First-principles data

At the PBE level, wurtzite SiGe (P63mc) shows a cell volume per atom of 21.9 Å3/atom. According to PBEsol, the magnesium mercury selenide MgHg4Se5 (I-4m2) has a C44 of 21.26 GPa, a ν (Hill average) of 0.371, a longitudinal wave speed c_L in a polycrystal of 3.115 km/s, a transverse acoustic velocity v_T in polycrystalline form of 1.409 km/s and a θ_D^el of 155.0 K. At the PW91+SOC level, blue gold (AuIn2) shows a D(E) averaged from about 0.2 eV below to about 0.2 eV above E_F of 0.360 states/eV per atom and an average Fermi velocity of 10.94 10⁵ m/s. According to HSE06, Cd2SnGeO6 (R3) has a calculated min. direct gap of 2.558 eV. According to r²SCAN+rVV10, the lutetium cobalt boride LuCo4B (P6/mmm) (no spin) (remark: doubtful: it includes the strain energy of another functional's geometry) has a ΔE vs. the FM-initialized calculation of 175.8 meV per Co atom. According to PET-OMat-S (machine-learned potential), ScBi2FeO6 (R3) (-0.5% biaxial strain in the (0001) plane) has a strain energy of 0.555 meV per atom and a direction-averaged in-plane stress σ_ip (positive for tension) of -1.363 GPa. According to HSE06@PBE, rock-salt quicklime has a calculated E_g of 5.62 eV. In experiments on it, the band gap is 7.03 eV. At the vdW-DF-cx level, the Au-Hg-Pb compound AuHgPb8 (C222) (+3% biaxial strain in the (010) plane) shows a DOS at E_F of 0.486 states/eV per atom. According to PET-OMAD-S (machine-learned potential), the cadmium mercury telluride CdHgTe2 (P3m1) (-3% uniaxial strain along [11-20]) has a strain energy of 3.471 meV per atom and a uniaxial stress σ (positive in tension) of -1.084 GPa. According to PBEsol, GeSi4C5 (P3m1) (+1% biaxial strain in the (0001) plane) has a unit-cell parameter a of 3.140 angstrom, a c of 12.70 angstrom, a ρ_calc of 3.752 g/cc, an average nearest-neighbor distance of 1.898 angstrom, a shortest C nearest-neighbour distance of 1.887 angstrom and a longest C–neighbour distance in the first coordination sphere of 1.990 angstrom. At the GFN1-xTB (tight binding) level, Ge3Si (R3m) shows a lowest zone-center optical phonon frequency (negative if imaginary) of 56.98 cm⁻¹. At the PBE level, the hafnium titanium silicide HfTi2Si2 (I4/mmm) (-2.4% biaxial strain in the (110) plane) shows a D(E) averaged from about 0.2 eV below to about 0.2 eV above E_F of 0.691 states/eV per atom, a strain energy of 18.06 meV per atom and a direction-averaged in-plane stress σ_ip (positive for tension) of -7.358 GPa. At the revPBE level, HfSi2CGe2 (P3m1) shows a D(E) averaged from about 0.2 eV below to about 0.2 eV above E_F of 0.121 states/eV per atom. At the r²SCAN+rVV10 level, the Ta-Nb-Al compound TaNbAl6 (C2) shows a D(E) averaged from about 0.4 eV below to about 0.4 eV above E_F of 0.133 states/eV per atom. According to PBEsol, the potassium bismuth hafnium oxide KBiHf2O6 (Amm2) (+0.75% biaxial strain in the (100) plane) (remark: doubtful) has a m_e* of 1.11 mₑ. According to PET-OMAD-S+D3(BJ) (machine-learned potential), Bi2Te3 (bismuth(III) telluride) (R-3m) (-0.75% biaxial strain in the (0001) plane) has a strain energy of 0.486 meV per atom and a direction-averaged in-plane stress σ_ip (positive for tension) of -0.355 GPa.